Simulation summary

Calculations on the (0001) face of dhcp Cu (10.4 Å film) with PBEsol+D3(BJ) (remark: doubtful) yield a density of states within about 0.2 eV of the Fermi level of 0.324 states/eV per atom.

With PBEsol, we obtain for the (11-20) face of rhombohedral Ti2Co3Al3 [R3m] (5.5 Å film) a density of states within about 0.2 eV of the Fermi level of 0.973 states/eV per atom, a spin polarisation near the Fermi level of -17.71 % and a largest spin moment on one atom of 1.839 μB.

With r2SCAN, we obtain for the (11-20) face of NiAs-type PtBi (6.5 Å film) (remark: doubtful) a density of states within about 0.2 eV of the Fermi level of 0.503 states/eV per atom.

Calculations on a (111) surface slab of CoSi2 (about 9 Å thick, with Ta for the outermost Si) with PBE yield a density of states within about 0.2 eV of the Fermi level of 0.491 states/eV per atom.

With PBE, we obtain for HfZr3 [P63/mmc] a density of states within about 0.2 eV of the Fermi level of 0.916 states/eV per atom.

Calculations on a (001) surface slab of Fe (about 10 Å thick) with LDA yield a density of states within about 0.2 eV of the Fermi level of 1.230 states/eV per atom, a spin polarisation near the Fermi level of -18.17 % and a largest spin moment on one atom of 2.895 μB.

Calculations on the (010) face of orthorhombic LiTi2O4 [Imm2] (10.0 Å film) with PBEsol (remark: doubtful) yield a density of states within about 0.2 eV of the Fermi level of 0.118 states/eV per atom.

With PBE, we obtain for a (010) surface slab of WGeSi (about 8 Å thick ({001} on the underlying tetragonal axes), with Pd for the outermost Ge) a density of states within about 0.2 eV of the Fermi level of 0.567 states/eV per atom.